{"formula": "SrYZn2Ga2", "sg": "P-3m1", "xc": "r2SCAN", "volume [Å³ per atom]": 22.3}
{"formula": "MgCa3O4", "sg": "P-43m", "xc": "PBEsol", "formation energy [eV per atom]": -2.73}
{"formula": "manganese aluminum boride MAB phase", "xc": "PBEsol+DMFT", "largest lasting moment of a d shell in the paramagnet [μB]": 0.481, "largest instantaneous moment of a d shell [μB]": 1.872, "mass enhancement of the quasiparticles": 1.645}
{"formula": "Pb4Se3S", "sg": "Pm-3m", "xc": "HSE06", "remark": "doubtful: it includes the strain energy of another functional's geometry", "energy of mixing from PbSe and PbS in the Fm-3m structure [meV/atom]": 9.736}
{"formula": "Y2Sc2AlN5", "sg": "R3m", "xc": "rev-vdW-DF2", "theoretical smallest direct gap [eV]": 0.993}
{"formula": "TeAsI", "sg": "P3m1", "xc": "r²SCAN+D3(BJ)", "volume [Å³ per atom]": 31.9}
{"formula": "CaScCu2Ge2", "sg": "P-3m1", "xc": "r2SCAN", "density of states within about 0.2 eV of the Fermi level [states/eV per atom]": 0.404, "Drude plasma energy (mean over directions) [eV]": 3.525, "Drude plasma energy (in the basal plane) [eV]": 3.826, "Drude plasma energy (along c) [eV]": 2.829, "resistivity times mean free path, ρλ (mean over directions) [10⁻¹⁶ Ω m²]": 19.62, "resistivity times mean free path, ρλ (in the basal plane) [10⁻¹⁶ Ω m²]": 17.79}
{"formula": "ordered Sn0.5Ge0.5S0.25Te0.75", "sg": "R3m", "case": "-1.5% biaxial strain in the (0001) plane", "xc": "r2SCAN", "lowest optical phonon at the zone centre (negative if imaginary) [cm⁻¹]": 35.44, "mean lattice thermal conductivity at 300 K [W/(m K)]": 1.146, "lattice thermal conductivity across the c axis at 300 K [W/(m K)]": 1.447, "lattice thermal conductivity along the c axis at 300 K [W/(m K)]": 0.543, "mean lattice thermal conductivity at 300 K with a single isotope of each element [W/(m K)]": 1.155}